formula, space group, method, result
NbPd9Al2, P4/mmm, r²SCAN, "absorption cross section per particle volume (C_abs/V) for a small sphere immersed in water, 400 to 700 nm 11 μm²/μm³; absorption cross section per particle volume (C_abs/V) for a small sphere immersed in water, 700 to 1350 nm 2.8 μm²/μm³"
Rb2ZnO2, P21/c, r²SCAN, 46 component of the elastic stiffness tensor in Voigt notation -1.4 GPa
Ca3IrSi3, Cmcm, r²SCAN, compression modulus 79 GPa
AcPuO5, Immm, r²SCAN, calculated E_g 1.6 eV